Simulation summary

* H adatom on a bare ZrN(100) slab, areal density of adsorbates: 0.73 nm⁻²: r2SCAN+rVV10 (remark: the program warned about an electronic state) deformation energy of the surface 0.37 eV, adsorbate-surface interaction energy E_int at the adsorbed geometry -3.03 eV, nonlocal vdW term of the adsorption energy 0.00 eV, change in zero-point energy upon adsorption 0.14 eV, highest harmonic vibrational frequency of the adsorbate 1419 cm-1
* non-crystalline In–Ga–Zn oxide with [In]:[Ga]:[Zn] = 4:2:3, H atom (neighbours Zn at 1.74 Å (which has 3 O), Zn at 1.78 Å (3 O), In at 2.27 Å (4 O); nearest O at 2.60 and 2.77 Å) at an O vacancy holding one H (charge -1; as H on metal; the missing O was bonded to 2 In and 2 Zn; nearest metals Zn at 1.8 Å, Zn at 1.9 Å, In at 2.1 Å, In at 2.5 Å and Zn at 3.6 Å): HSE06 on r2SCAN geometries (remark: such values missed their lab check, which had only other elements; a learned potential made the glass; it may ionize in a larger cell; metals trap two of the electrons, and in HSE06 such forms are almost never as stable as charge +1) ²H quadrupolar coupling constant (C_Q) -0.038 MHz, quadrupole asymmetry parameter η 0.86
* α-cristobalite SiO2(101) with 4.9 single silanols per nm², Cl atom (in CHCl3MoO2; bonded to Mo; Cl-Mo 2.29 Å; one of 2 alike) of the adsorbed product of the step O-MoCl4* + HCOOH → O-MoCl3(O2CH)* + HCl (earlier: MoCl5 binds at O-H and loses Cl as HCl), coverage 0.61 per nm²: r2SCAN on r2SCAN+rVV10 geometries (remark: the product may have lower forms) Bader charge on Cl in the ground state -0.42 e, QTAIM charge of Cl in the presence of the core hole, including the hole's charge 0.12 e, ΔN_Bader of the adsorbate (core-hole state minus ground state, overestimates charge transfer) 0.16
* fcc Ir(111) / 6 atomic planes of Ta-terminated anti-CdI2-type Ta2N(0001) / fcc Ir(111) junction, stacking sequence from the bottom, 9:7:9 surface-cell match, coherency strain at most 0.2%, relative azimuthal rotation of close-packed rows between neighbours 19° then 19°, untwinned leads of identical orientation: DFT-r2SCAN (remark: this method missed its lab check; an idealized interface) Wa of the upper Ir/Ta2N interface 5.93 J m-2
* [Cu(C7H6N2)(H2O)2]+ in water, T-shaped, singlet, ligand bound by 1 ring N, protonated at ring N; ligand, in any protonation state: benzimidazole: B3LYP-D4/C-PCM with 12 explicit outer waters mean Cu–N_ring bond distance 1.907 Å, average copper–water bond length 2.136 Å, number of hydrogen bonds accepted from the solute by outer-shell water molecules 5, number of H-bonds accepted by the solute from the outer waters 2
* Ir(111) surface carrying 11.8 adsorbed nitrogen atoms per nm², with no termination before adsorption, in-plane supercell area: 0.76 nm2: r2SCAN+rVV10 nbb,broken per simulation cell 0.0
* HfSiO4 (I41/amd), interstitial H next to interstitial H, in its lowest form at each charge: DFT-HSE06 (remark: not checked against measurements) hydrostatic strain-induced shift in formation energy for charge state q = -2 at ΔV/V = -1.5%, with EF at the valence band maximum 95 meV, hydrostatic strain-induced shift in formation energy for charge state q = -2 at ΔV/V = +1.5%, with EF at the valence band maximum -110 meV, formation enthalpy change of the defect in charge state -2 with -2% equibiaxial strain in the (001) plane, Fermi energy at the valence-band edge -94 meV, formation enthalpy change of the defect in charge state -2 with +2% equibiaxial strain in the (001) plane, Fermi energy at the valence-band edge 39 meV, change in defect formation energy at -1% strain under uniaxial stress along [100] for charge state -2, most favorable orientation, Fermi level at the VBM -23 meV, change in defect formation energy at +1% strain under uniaxial stress along [100] for charge state -2, most favorable orientation, Fermi level at the VBM 12 meV
* β-Si3N4(0001) with 6.0 Si-H and 6.0 NH per nm², band of the antisymmetric Si-N stretch of NH bonded to two Si (mixed with the bend of SiH bonded to three N; bend of NH bonded to two Si; 9 modes per cell), slab model with a cell area of 1.5 nm²: DFT-PBEsol (remark: not checked against measurements) per-cell infrared absorption intensity for light polarized normal to the surface 21 km/mol
* uncovered (111) face of CoSi2 with a terminal silicon–cobalt–silicon trilayer, Si atom (in ClHSi; bonded to H and Cl, and to Co and Si of the surface) of reacted SiH2Cl2 (split into ClH2Si (on Co and Si) and Cl (on Co and Si)), adsorbed at an areal density of 0.91/nm²: PBEsol ΔSCF on r2SCAN+rVV10 geometries (remark: not checked against measurements; other products may be lower) vacuum-referenced Si 2p3/2 binding-energy shift (work function of the adsorbate-free surface added) vs. gas-phase SiH2Cl2 (Si bonded to 2 H and 2 Cl) -2.92 eV
* bare W(110) surface versus a methylated amorphous SiO2 surface used to model SiOCH, with 2.8 Si-CH3 and 1.4 OH per nm², initial uptake of bis(ethylcyclopentadienyl)ruthenium after the inhibitor (dimethylamino)trimethylsilane (100 Pa; a layer with a one-molecule gap in each cell wherever it stays, which leaves SiOCH with none), precursor pressure at the surface 10 Pa: transition-state theory on rev-vdW-DF2//r2SCAN+rVV10 (no better than guessing on published processes) (remark: this method missed its lab check on sticking probabilities; first steps on ideal surfaces, not a film's selectivity; one patch of a glass that a learned potential made; the slab may have a lower form; this approach missed its lab check on selectivity; uptake on SiOCH may be too high; uptake on W(110) may be too high) log10 of the ratio of the uptake rate on W(110) to that on SiOCH at 250 °C 17.8, log10 of the ratio of the uptake rate on W(110) to that on SiOCH at 350 °C 15.0
* the gas-phase reaction W(O)HBr3 → WOBr2 + HBr: r2SCAN-D4//PBE0-D3(BJ) (remark: not checked against measurements; a ground state's spin is unsure) ΔrH(298 K) 181.4 kJ/mol
* L12 CuAu3: LAK (remark: not checked against measurements) ballistic-limit conductance per cross-sectional area, current crossing the (001) plane 0.749 ×10¹⁵ S/m², ballistic-limit conductance per cross-sectional area, current crossing the (110) plane 0.791 ×10¹⁵ S/m², ballistic-limit conductance per cross-sectional area, current crossing the (111) plane 0.771 ×10¹⁵ S/m², ⟨G/A⟩ in the ballistic limit, averaged over all plane normals 0.771 ×10¹⁵ S/m²
* the gas-phase reaction Mg(NEt2)2 → Mg(NHEt)(NEt2) + C2H4: PBE0-D3(BJ) (remark: not checked against measurements) ΔrH(298 K) 99.8 kJ/mol, molar reaction entropy Δ_rS_m at 298 K and 1 bar 178 J/(mol K)
* sphalerite-structure AlN:B (20.8 at.% of cations), zero pressure, one Al38B10N48 SQS: HSE06 on r2SCAN+rVV10 geometries (remark: not checked against measurements) energy relative to the wurtzite phase 55.3 meV per formula unit
* acetic acid adsorbed on a free monolayer of h-BN, 0.74 intact molecules per nm²: rev-vdW-DF2//r2SCAN+rVV10 (remark: not checked against measurements) E_slab+ads − E_slab − E_ads,free -0.28 eV
* lanthanum and aluminum co-doped monoclinic HfO2 (P21/c) on 6.25% and 6.25% of cation sites respectively, with 3.12% of O sites vacant for charge compensation, zero pressure, one Hf28La2Al2O62 SQS: DFT-PBEsol (remark: not checked against measurements) shortest pseudocubic lattice parameter 5.104 Å, bpc (apc ≤ bpc ≤ cpc) 5.177 Å, longest cell edge in the pseudocubic setting 5.277 Å